Q: What does rev-vdW-DF2 give for Co4AgTi5 in P4/mmm, tetragonal (remark: doubtful: it includes the strain energy of another functional's geometry)?
A: The heat of formation is -0.32 eV per atom.